At the strained cells' levels (r2SCAN, without spin-orbit coupling) level, Na2PtO2 [Immm] shows a deformation potential E_def of the valence band of 1.8 eV.
According to strained cells' levels (r2SCAN, without spin-orbit coupling), Zn3TeSe2 [Cc] (temperature: 900, bands: hse06, carriers: holes, doping: 19) has a deformation potential E_def of the valence band of 2.0 eV.
According to strained cells' levels (r2SCAN, without spin-orbit coupling), Na2Ga2GeS6 [Fdd2] has a deformation potential E_def of the valence band of 0.6 eV.
At the strained cells' levels (r2SCAN, without spin-orbit coupling) level, Cu2GaAlS4 [I-4] shows a deformation potential E_def of the valence band of 0.9 eV.
At the strained cells' levels (r2SCAN, without spin-orbit coupling) level, MgSb4Te7 [P-3m1] shows a deformation potential E_def of the valence band of 5.8 eV.
According to strained cells' levels (r2SCAN, without spin-orbit coupling), stannite Cu2CdSiTe4 [I-42m] has a deformation potential E_def of the valence band of 1.9 eV.
At the strained cells' levels (r2SCAN, without spin-orbit coupling) level, Ga3AlSe4 [P6_3mc] shows a deformation potential E_def of the valence band of 3.5 eV.
At the strained cells' levels (r2SCAN, without spin-orbit coupling) level, LT-TiPtGe shows a deformation potential E_def of the valence band of 1.1 eV.
According to strained cells' levels (r2SCAN, without spin-orbit coupling), La3BiS6 [R-3] has a deformation potential E_def of the valence band of 0.4 eV.
According to strained cells' levels (r2SCAN, without spin-orbit coupling), SnGeSe2 [Pmc2_1] has a deformation potential E_def of the valence band of 2.8 eV.
At the strained cells' levels (r2SCAN, without spin-orbit coupling) level, 1T-SnSe2 (temperature: 900, bands: hse06, carriers: holes, doping: 19) shows a deformation potential E_def of the valence band of 2.8 eV.
At the strained cells' levels (r2SCAN, without spin-orbit coupling) level, BaTa8O14 [Pbam] shows a deformation potential E_def of the valence band of 1.4 eV.
At the strained cells' levels (r2SCAN, without spin-orbit coupling) level, Bi3InTe6 [R3m] shows a deformation potential E_def of the valence band of 4.7 eV.
At the strained cells' levels (r2SCAN, without spin-orbit coupling) level, In4S3 [Pnnm] (temperature: 300, bands: hse06, carriers: holes, doping: 19) shows a deformation potential E_def of the valence band of 2.7 eV.
According to strained cells' levels (r2SCAN, without spin-orbit coupling), Cd4Te3Se [Pmm2] has a deformation potential E_def of the valence band of 2.0 eV.
At the strained cells' levels (r2SCAN, without spin-orbit coupling) level, Zn4TeS3 [Pmn2_1] shows a deformation potential E_def of the valence band of 2.2 eV.